{"compound": "B–Na pair (neutral atoms, isolated)", "system": "lowest-energy state found, with respect to the isolated atoms", "method": "scalar-relativistic CCSD(T)", "remark": "not checked against measurements", "V(r = 0.05 Å) [eV]": 11364.9, "V(r = 0.07 Å) [eV]": 7280.5, "V(r = 0.1 Å) [eV]": 4361.3, "V(r = 0.125 Å) [eV]": 3069.8, "V(r = 0.15 Å) [eV]": 2257.2, "V(r = 0.2 Å) [eV]": 1343.4}
{"compound": "1L-SnS (SnS-type)", "system": "at +4% strain along the zigzag axis with the other axis held, in a form with no polar shift, on the polar form's lattice", "method": "LDA", "remark": "not checked against measurements; the polar form is unstable", "energy relative to the polar phase [meV per 4-atom cell]": 2.56}
{"compound": "Al_N in a stack of (010)-oriented m-HfO2 between (001)-oriented TiN electrodes with an O excess of 7.5 nm⁻²", "system": "topmost electrode plane facing the oxide at interface 1, 5 Ti ligands, Ns = 9.4×10¹³ cm⁻²", "method": "r²SCAN", "remark": "one site in one model; the defect moves or rebonds away from this site; includes another atom's leaving its site; includes a wider rearrangement of the stack; only its sign was checked against measurements", "ΔΦB,n (> 0 when the effective work function increases) [eV]": -0.26}
{"compound": "otherwise H-covered Si(110)", "system": "band of the antisymmetric Si-H stretch of SiH3 bonded to Ge (one mode per cell) at the reacting site before the step SiH3* → SiH* + H2(g) (at two bonded surface atoms (Ge-SiH3 and Ge-H)), 1.3 nm² cell", "method": "r2SCAN+rVV10", "ν̃_harm [cm-1]": 2206, "0→1 transition wavenumber (Morse oscillator estimate) [cm-1]": 2129, "ω_harm (D in place of H) [cm-1]": 1594}
{"compound": "LaF3(0001)", "system": "ligand transfer F* + AlCl(CH3)2 → CH3* + AlFCl(CH3), which hands CH3 to a top La atom (originally bonded to 9 F), 1.33 nm² cell", "method": "transition-state theory on ωB97M-V//r2SCAN+rVV10", "remark": "r2SCAN+rVV10 missed its lab check on barriers; a higher saddle may lie on the way; a lower path may exist; the products lie above the transition state", "log10 of the kinetic constant in s⁻¹ for the adsorbed molecule passing over the barrier at 150 °C": -14.6, "log10 of the kinetic constant in s⁻¹ for the adsorbed molecule passing over the barrier at 250 °C": -9.5, "log10 of the kinetic constant in s⁻¹ for the adsorbed molecule passing over the barrier at 350 °C": -6.1}
{"compound": "polar orthorhombic hafnium oxide", "space_group": "Pca2_1", "system": "Fe interstitial, in the lowest-energy configuration along its migration path", "method": "HSE06", "remark": "the supercell may bias an open shell's anisotropy; not checked against measurements", "lowest principal elastic dipole moment at charge 0 (positive sign: defect expands the lattice) [eV]": 12.3, "middle principal value of the elastic dipole tensor Pij at q = 0 (positive = expands the crystal) [eV]": 13.4, "highest principal component of the elastic dipole tensor, P_max (charge state 0, positive for expansion of the host) [eV]": 16.6}
{"compound": "monoclinic (P21/c) HfO2 with Ce on 12.5% of the cation sites", "system": "clamped to the polar phase's (111) plane at +2% biaxial strain, in its own lowest orientation, one quasi-random Hf28Ce4O64 cell", "method": "HSE06 on r2SCAN+rVV10 geometries", "remark": "not checked against measurements", "calculated energy band gap (counting any defect levels) [eV]": 4.12}
{"compound": "amorphous InGaZnO4 of low density (5.53 g/cm³)", "system": "O atom (bonded to 2 In, 1 Ga and 1 Zn; 2.84 Å from the defect) at an O vacancy (charge 0; the missing O was bonded to 2 In and 1 Ga; nearest metals Ga at 1.2 Å, In at 1.8 Å, In at 2.6 Å, Ga at 3.3 Å and Zn at 3.6 Å)", "method": "HSE06 on r2SCAN geometries", "remark": "such values missed their lab check; a learned potential made the glass", "electric quadrupole coupling constant C_Q of the O-17 nucleus [MHz]": 3.75}
{"compound": "β-Si3N4(0001) surface terminated with 6.0 OH nm⁻² and 6.0 NH nm⁻²", "system": "inhibitor layer of bis(dimethylamino)dimethylsilane (bound by SiMe2(NMe2)2 + H* → SiC4H12N* + C2H7N), A = 1.50 nm² per cell", "method": "ωB97M-V//r2SCAN+rVV10", "remark": "r2SCAN+rVV10 missed its lab check on layers' densities and losses; the slab has a lower form", "differential reaction energy per molecule between coverages of 0 and 0.7 nm⁻² [eV]": -1.27, "differential reaction energy per molecule between coverages of 0.7 and 1.3 nm⁻² [eV]": -1.24, "differential reaction energy per molecule between coverages of 1.3 and 2 nm⁻² [eV]": -1.29, "differential reaction energy per molecule between coverages of 2 and 2.7 nm⁻² [eV]": 0.09}
{"compound": "net ALD reaction TaCl5(g) + 9/2 Si2H6(g) → TaSi2(s) + 9/2 SiH4(g) + 9/2 H2(g) + 5/2 SiCl2(g)", "method": "r2SCAN+rVV10//rev-vdW-DF2", "remark": "this method missed its lab check, putting depositions too far uphill", "reaction energy (electronic) [eV]": 2.01, "Gibbs free energy of reaction at 200 °C and 1 bar partial pressure of each gas [eV]": -1.57, "Gibbs free energy of reaction at 300 °C and 1 bar partial pressure of each gas [eV]": -2.24, "Gibbs free energy of reaction at 400 °C and 1 bar partial pressure of each gas [eV]": -2.90}
{"compound": "amorphous In-Ga oxide (In:Ga = 3:1)", "system": "O atom (bonded to 4 In; 3.91 Å from the defect) at interstitial H (charge +1; as a hydroxyl; nearest metals Ga at 2.5 Å, In at 2.7 Å, Ga at 2.9 Å, Ga at 3.2 Å and In at 3.2 Å)", "method": "r²SCAN", "remark": "not checked against measurements; a learned potential made the glass; without the cell's charged background, about 0.2 eV higher per unit of positive charge; with the core hole its sign may differ", "initial-state O 1s core-level shift (CLS) from the mean O binding energy in the defect-free film [eV]": 0.28, "defect-induced initial-state shift in the O 1s binding energy of the same atom [eV]": 0.09}
{"compound": "one Ni-for-Si substitution 3.0 Å deep in NiSi2(111) with Si termination", "method": "BEEF-vdW on rescaled rev-vdW-DF2 geometries", "remark": "the same calculation in rev-vdW-DF2 missed its lab check on pure metals", "E_sub (Ni replacing Si, vs. solid Si and FM solid Ni) [eV]": -0.24, "segregation energy relative to the equivalent site 4.6 Å below the surface (negative if this site is favored) [eV]": 0.22}
{"compound": "Be (beryllium)", "space_group": "P6_3/mmc", "system": "coherent twin boundary on (10-11)", "method": "r²SCAN", "remark": "not checked against measurements", "fault energy per unit area [mJ/m²]": 460}
{"compound": "one Ne atom on free-standing monolayer h-BN with a four-atom hole (one N and its three neighbours) whose 6 rim atoms each carry one H", "method": "RPBE-D3(0) on r2SCAN+rVV10 geometries", "remark": "r2SCAN+rVV10 missed its lab check on the few such cases measured; partly strain, at r2SCAN+rVV10's lattice constant", "permeation transition-state energy relative to the gas phase [eV]": 0.59, "ΔE‡ for passage through the sheet from the physisorption well [eV]": 0.64}
{"compound": "amorphous oxide with a metal composition of In:Ga:Zn = 2:1:1", "system": "O atom (bonded to 2 In and 1 Ga; 3.57 Å from the defect) at an O vacancy (charge +2; the missing O was bonded to 2 In and 1 Zn; nearest metals In at 2.5 Å, In at 2.5 Å, Zn at 2.6 Å, Ga at 2.7 Å and Ga at 3.4 Å)", "method": "r²SCAN", "remark": "such values missed their lab check; a learned potential made the glass", "electric quadrupole coupling constant C_Q of the O-17 nucleus [MHz]": 4.00, "electric-field-gradient (EFG) asymmetry η": 0.18}
{"compound": "bare WC(0001), ending in W", "system": "etch step HCl(g) → Cl (on 3 W) + H (on 3 W) (HCl breaking its H-Cl bond), surface area of 0.88 nm² per cell", "method": "RPBE//r2SCAN+rVV10", "remark": "not checked against measurements", "ΔE_rxn (separated reactants → product) [eV]": -2.26}
{"compound": "diamond-cubic germanium", "system": "substitutional Os, total spin moment of 0 μB in the 0 charge state and 1 μB in the -1 charge state", "method": "HISS", "configuration-coordinate difference ΔQ between the q = 0 and q = -1 equilibrium geometries [amu^½ Å]": 2.66, "maximum ionic displacement between the 0 and -1 charge states [Å]": 0.11}
{"compound": "gas-phase reaction CoCp(CO) + SiH3NHSiH3 → CoH(N(SiH3)2)Cp(CO)", "system": "second reactant: a molecular model of an imide bridge; surface modeled: silicon nitride", "method": "ωB97X-D3(BJ)", "entropy of activation at 298 K and 1 bar (singlet pathway, from separated reactants) [J/(mol K)]": -215.7, "zero-point energy correction to the activation enthalpy from separated reactants (singlet pathway) [kJ mol⁻¹]": 0.0}
{"compound": "bare Cu(111)", "system": "surface Cu atom (bonded to 9 Cu, and to Cl of the adsorbate; level with the adsorbate-free surface's top heavy atom; one of 3 alike) beside the adsorbed product of the step SiH2Cl2 → SiH2Cl* + Cl*, coverage 1.14 per nm²", "method": "r2SCAN ΔSCF on r2SCAN+rVV10 geometries", "remark": "its lab check passed, but had no case like this; the product may have lower forms", "Cu 2p3/2 XPS peak position on a Fermi-referenced binding-energy scale calibrated with one measured line [eV]": 932.60, "XPS chemical shift of Cu 2p3/2 from the substrate component [eV]": -0.21, "initial-state part of BE(Cu 2p3/2) − BE(substrate Cu 2p3/2) [eV]": -0.35, "final-state term of ΔEB(Cu 2p3/2) relative to the substrate peak [eV]": 0.14}
{"compound": "adsorbed atomic P on Si-terminated CoSi2(111)", "method": "rev-vdW-DF2", "remark": "this method missed its lab check", "formation energy relative to PH3(g) and H2(g) [eV]": -0.62}
{"compound": "product complex of the gas-phase reaction Hf(CH3O)(MeCp)2(CH3) + C6H5OH → Hf(OC6H5)(MeCp)2(CH3) + CH3OH", "system": "singlet; second reactant: a molecular model of a phenolic hydroxyl; surface modeled: an oxidised carbon mask, or a resist", "method": "r2SCAN-D4//ωB97X-D3(BJ)", "remark": "not checked against measurements", "ΔH(298 K) relative to separated reactants [kJ mol⁻¹]": -40.3}
{"compound": "amorphous Al2O3 surface with an OH density of 7.2 nm⁻²", "system": "reaction O-H* + SiMe2(nOct)(NMe2) → O-SiMe2(nOct)* + HNMe2 (SiMe2(nOct)(NMe2) = (dimethylamino)dimethyl(octyl)silane), A = 2.22 nm² per cell", "method": "r2SCAN+rVV10", "remark": "one patch of a glass that a learned potential made; the slab has a lower form", "newly formed Si-O bond length in the product [Å]": 1.69}
{"compound": "amorphous SiO2 with 4.1 OH per nm²", "system": "tricarbonyl(trimethylenemethane)ruthenium adsorbed on a full inhibitor layer of (dimethylamino)trimethylsilane (bound by SiMe3(NMe2) + H* → SiC3H9* + C2H7N; 2.8 per nm²), less one molecule per cell,, 1.45 nm² cell", "method": "optB88-vdW//r2SCAN+rVV10", "remark": "not checked against measurements; one patch of a glass that a learned potential made; the slab has a lower form", "non-dissociative adsorption energy (negative if bound) [eV]": -0.85}
{"compound": "gaseous BMe2(PH3)", "system": "name: dimethyl(phosphine)boron", "method": "ωB97M-V//ωB97X-D3(BJ)", "contribution of hydrogen 1s atomic orbitals to the molecular orbital holding the excess electron in the relaxed anion [%]": 73, "contribution of boron 2p atomic orbitals to the molecular orbital holding the excess electron in the relaxed anion [%]": 7, "contribution of phosphorus 3p atomic orbitals to the molecular orbital holding the excess electron in the relaxed anion [%]": 7, "contribution of boron 2s atomic orbitals to the molecular orbital holding the excess electron in the relaxed anion [%]": 4, "weight of the relaxed anion's excess-electron orbital outside the span of the occupied free-atom shells [%]": 6, "root-mean-square radius of the excess electron's orbital at the optimized anion geometry [Å]": 1.9}